[r²SCAN] Ti3N in Cmmm: lowest zone-center optical phonon frequency (negative if imaginary) = 175.9 cm⁻¹, electron-phonon coupling constant λ = 0.354, 300 K electron mean free path = 5.159 nm
[GGA-PBEsol] cubic K in Im3̄m: DOS near E_F (about ±0.2 eV) = 0.741 states/eV per atom, average band velocity magnitude at E_F = 8.280 10⁵ m/s, direction-averaged Drude plasma frequency = 4.229 eV, bulk resistivity × MFP, directional mean = 21.77 10⁻¹⁶ Ω m²; vs lab value: plasma energy = 3.84 eV (300 K, extrapolated from infrared, Drude fit from infrared)
[PET-OMAD-S+D3(BJ) (machine-learned potential)] cubic GaAl₃N₄ in P4̄3m, -0.75% biaxial strain in the (111) plane: volume per atom = 10.4 Å³ per atom
[DD-RSH-CAM] trigonal AlAsSnSe in P3m1: computed E_g^dir = 1.381 eV
[GGA-PBEsol] CGeSi3 in R3m: bulk modulus K = 96 GPa
[r²SCAN] orthorhombic Ir₂AuZn₃ in Cmmm (remark: without LO-TO splitting): highest optical phonon frequency at Γ = 219 cm⁻¹
[HISS] SrSn4Se5 in Immm, -2% uniaxial strain along [010]: computed bandgap = 0.51 eV
[optB88-vdW] rhombohedral TaNb₂N₃ in R32: computed bandgap = 0.00 eV
[PET-OMat-S (machine-learned potential)] trigonal B₃P₂Sb in P3m1, -1% biaxial strain in the (0001) plane: Tr(κ_L)/3 at 300 K = 124.6 W/(m·K), lattice thermal conductivity perpendicular to the c axis at 300 K = 154.8 W/(m·K), c-axis lattice thermal conductivity at 300 K = 64.30 W/(m·K), Tr(κ_L)/3 at 300 K with zero isotopic mass variance = 140.8 W/(m·K)
[r²SCAN] orthorhombic La₂Br₄ICl in Amm2, at 1 GPa: cell length a = 9.289 Å, b = 4.277 Å, unit-cell parameter c = 12.66 Å, density = 5.016 g/cm3, nearest-neighbor distance averaged over all atoms = 3.026 Å, smallest first-neighbour distance of chlorine = 2.834 Å
[r²SCAN] orthorhombic Pb₂GeSi₇ in Imm2: lowest zone-center optical phonon frequency (negative if imaginary) = 38.22 cm⁻¹, Tr(κ_L)/3 at 300 K = 22.34 W/(m·K), Tr(κ_L)/3 at 300 K with zero isotopic mass variance = 23.23 W/(m·K)
[HSE] hexagonal ZrMo₂C in P6₃/mmc: formation energy from the elements = -0.05 eV/atom
[GGA-PBEsol] HfTiNi6 in P-6m2: bulk modulus K = 208 GPa
[DD-RSH-CAM] rhombohedral ScGaN₂ in R3̄m, +2% uniaxial strain along [0001]: computed bandgap = 2.78 eV
[MACE-MPA-0 (machine-learned potential)] tetragonal NaLi₂AgI₄ in I4̄2m, -4.5% uniaxial strain along [110]: strain energy per atom = 2.180 meV atom⁻¹, stress along the uniaxial loading direction (positive for tension) = -0.451 GPa
[HSE] tetragonal Pd₃Ge in I4/mcm: volume per atom = 14.8 Å³ per atom
[MACE-MPA-0+D3(BJ) (machine-learned potential)] Cu2ZnCl4 in I-42m: Hill-averaged shear modulus G_H = 10.10 GPa, Young's modulus (Voigt–Reuss–Hill average) = 26.98 GPa, elastic constant C11 = 33.50 GPa, elastic constant C12 = 21.04 GPa, elastic constant C13 = 25.61 GPa, elastic constant C33 = 37.50 GPa
[PBEsol+DMFT] Y2Rh4AlGa3 in Amm2: computed bandgap = 0.00 eV
[r²SCAN] chalcopyrite MgSiAs2 in I-42d: bulk modulus K = 66 GPa
[LDA] tetragonal MgCo₂Al₃ in P4/mmm: volume per atom = 13.3 Å³ per atom
[LDA] rhombohedral La₃FeBi in R3m, +2% biaxial strain in the (0001) plane: volume per atom = 27.9 Å³ per atom
[Stillinger-Weber (force field)] monoclinic CdHg₂ZnS₄ in Cm, -1.5% uniaxial strain along [100] (remark: without LO-TO splitting): highest optical phonon frequency at Γ = 430 cm⁻¹
[GGA-PBEsol] triclinic Cs₂Ga₂Br₃Cl₃ in P1: bulk modulus K = 8 GPa
[r²SCAN] rhombohedral Ti₇NbC₄ in R3m (remark: doubtful): ab-plane electron-phonon resistivity at 300 K = 65.95 micro-ohm cm, c-axis ρ_e-ph at 300 K = 81.91 micro-ohm cm, electron-phonon coupling constant λ = 0.493, 300 K electron mean free path = 6.830 nm